First-principles data

Crystal & Symmetry & Method & Permittivity at 633 nm (ε1) & Permittivity at 633 nm (ε2) \\
\hline
orthorhombic La$_3$PdO & Pnma, orthorhombic & r2SCAN & -7.6 & 14 \\
rhombohedral Sc$_2$Mg$_2$Ni$_3$ & R$\bar{3}$m, rhombohedral & r2SCAN & -6.5 & 14 \\
PdPtAg4 & Pmmm & r2SCAN & -7.3 & 16 \\
orthorhombic VMoP & Pnma, orthorhombic & r2SCAN & -5.6 & 32 \\
tetragonal Sr$_2$Cu$_4$AuAs$_3$ & P$\bar{4}$m2, tetragonal & r2SCAN & 0.17 & 17 \\
orthorhombic PtCuSb & Cmce, orthorhombic & r2SCAN & -9.9 & 18 \\
tetragonal LiNbPt$_6$ & P4/mmm, tetragonal & r2SCAN & 7.0 & 34 \\
hexagonal CaLaPd$_6$ & P$\bar{6}$m2, hexagonal & r2SCAN & 5.4 & 16 \\
La8Ga2Al & C2/m & r2SCAN & -8.4 & 27 \\
orthorhombic La$_3$Ni$_2$Sn$_7$ & Cmmm, orthorhombic & r2SCAN & 0.30 & 20 \\
La6PtSe2S3 & C2/m & r2SCAN+rVV10 & -1.7 & 3.3 \\
tetragonal SrCu$_9$Ga$_4$ & I4/mcm, tetragonal & r2SCAN & -5.5 & 13 \\
Ba3Pd3Zn8 & Immm & r2SCAN & -7.0 & 11 \\
CaTi4Ir5 & P4/mmm & r2SCAN & 13 & 27 \\
orthorhombic La$_4$RhPd$_3$ & Pmm2, orthorhombic & r2SCAN & 0.48 & 19 \\
monoclinic Ca$_2$MgPt$_2$In$_3$ & Cm, monoclinic & r2SCAN & -3.5 & 13 \\
cubic Sr$_2$MgAl & Fm$\bar{3}$m, cubic & r2SCAN & -5.3 & 19 \\
orthorhombic Y$_4$PtS$_3$ & Cmmm, orthorhombic & r2SCAN & 1.7 & 6.5 \\
orthorhombic ErIrGe$_2$ & Immm, orthorhombic & r2SCAN & 7.6 & 13 \\
Ba2Pd4In3Bi & P-4m2 & r2SCAN & -12 & 9.4 \\
orthorhombic Sr$_3$Ir$_2$Zn$_3$ & Cmcm, orthorhombic & r2SCAN & -1.2 & 16 \\
TbAl4 & Imma & r2SCAN & -6.9 & 39 \\
Zr6Co2Rh & Immm & r2SCAN & -0.27 & 27 \\
GaAl14Si & Amm2 & r2SCAN & -62 & 24 \\